Simulation summary

According to r2SCAN+rVV10, against HSE06's band edges, interstitial H in Ag2SnTe2S (Cmc21) has a defect's deepest level, from the nearer band edge of 0.13 eV, a defect's donor level, below the conduction-band bottom of 0.13 eV, a defect's acceptor level, above the valence-band top of 0.49 eV and a formation energy of interstitial H⁺ at the valence-band top of 1.04 eV.

At the DFT (r2SCAN) level, the (101) surface of La3ZnN (Pnma) shows a surface energy of 0.83 J/m2.

According to r2SCAN+rVV10, Ba5Co5O14 (P-3m1) has a shear modulus of 60 GPa and a Young's modulus of 153 GPa.

According to r2SCAN+DMFT at 600 K with a fixed double counting, Co7Ni3 (Amm2) (double counting: fixed, kelvin: 600) has a magnetic ions' share of the states at the poorer edge of the gap by DMFT, taken as 0 if there is no gap or a wide band sets it of 0.00 %.